Calculated properties

Q: What does HSE06 give for an In dopant on a Hf site next to an Y dopant on a Hf site in monoclinic HfO2 (space group P21/c, #14) (remark: the host may rearrange around In_Hf–Y_Hf(0))?
A: The binding energy Eb (neutral defects, energy cost of separating the pair) is 1.15 eV.